Simulation summary

Formula, Space group, Case, Theory, Remark, Result, expt.
Ba3WN4, Pbca, -, DFT (r2SCAN), -, calculated band-gap energy 2.3 eV, -
AgCuSe2(100) slab, P2_1/c, -, DFT (r2SCAN), perhaps lowered by a distortion, γ_surf 0.3 J/m², -
corundum-type Mg4Ta2O9, -, -, hybrid DFT (HSE06), -, low-frequency dielectric constant 12, "static permittivity = 10 (ceramic, microwave frequency)"
Ge3N4, P31c, -, DFT (r2SCAN), -, bulk modulus B0 186 GPa, bulk modulus = 178 GPa (α)
BaAl5, P6/mmm, (21-31) surface, DFT-PBEsol, -, γ_surf 0.9 J/m², -
V2SnC MAX phase, P63/mmc, (0001) surface, "RPA, on RPBE's structures", -, E_ads^RPA(CO) -1.97 eV, -
CsHgTl3, I4mm, -, DFT (r2SCAN), -, net magnetization 0.0 μB per atom, -
Sb2Te3, R-3m, vanadium-for-Sb substitution, "the study of a defect (r2SCAN+rVV10, against HSE06's band edges)", -, "defect formation enthalpy at mid-gap EF under the growth conditions most favourable to the defect 0.03 eV; formation energy of the defect on its preferred site (Fermi level at midgap, most favourable chemical potentials) 0.03 eV", -
Sr8Ca15ScSb16, Cm, -, HSEsol, -, crystallographic density Dx 3.89 g/cm3; formation energy with respect to competing phases 24 meV per atom, -
Ho2CuGe4O12, P-1, -, r2SCAN+rVV10, 4f levels left out, calculated band-gap energy 1.9 eV, -
ilmenite-type ZnSnO3, R-3, -, DFT (r2SCAN), -, ε∞ (r2SCAN) 4.25, -
Mo3Si4, I4/mmm, P_{i}, DFT (r2SCAN), with the framework broken, binding energy of a single interstitial P atom -3.72 eV, -
La36W5SbO72, P-1, -, DFT (r2SCAN), the magnetic order is undecided, largest local moment 0.03 μ_B; magnetic polarization J 0.01 T; magnitude of the spin polarisation of the Fermi-level density of states 48 %, -
MoNiP2(0001) slab, P6_3/mmc, -, RPBE, "on (0001), next to Ni", "RPBE energy barrier for H2 dissociation from the molecularly adsorbed state 0.36 eV; E_ads(dissociated H2, adjacent fragments, RPBE) -0.25 eV", -
Ho3Ag4Sn4, Immm, -, DFT (r2SCAN), -, formation energy per atom -0.5 eV/atom, -
Cd5Se4S, Cmc21, -, r2SCAN+rVV10, -, bulk modulus B0 56 GPa, -